First-principles data

- Al-terminated Al3Ti(110) surface with adsorbed Al(CH3CH(CH3)O)Cl: rev-vdW-DF2 Al-Cl bond length of the adsorbed species 2.16 Å
- AlH(CH3)Cl/RhAl(110) with mixed Al/Rh termination: rev-vdW-DF2 Al-Cl bond length of the adsorbed species 2.30 Å, Al-H bond length of the adsorbed species 2.01 Å
- Al(C2H5)2Cl/IrAl(110) with mixed Al/Ir termination: rev-vdW-DF2 Al-Cl bond length of the adsorbed species 2.30 Å
- Al(CH3)3Cl adsorbed on Co(0001): rev-vdW-DF2 (remark: a bond is so stretched that an adsorbate may be little more than its pieces; some starts fell apart, so it may be short-lived) Al-Cl bond length of the adsorbed species 2.28 Å